With rev-vdW-DF2, we obtain for migration of the F atom deeper into Mo3Si at its Si-terminated (110) surface (4.4 F/nm² (3/cell), weakest-bound adatom, surface → subsurface (≤ 2.15 Å deep), most stable site of each, rest on the surface) (remark: not checked against measurements; the saddle leads to a state with another adatom moved) a ν_0(300 °C) of 1.3e+12 s⁻¹.
With rev-vdW-DF2, we obtain for outward hydrogen transport at the (110)-oriented tungsten surface (10.5 H/nm² adlayer (6/cell), weakest-bound atom, 2.15–4.3 Å deep → subsurface ≤ 2.15 Å deep, most stable site of each range, rest on the surface) (remark: not checked against measurements) a ν_0(300 °C) of 1.1e+13 s⁻¹.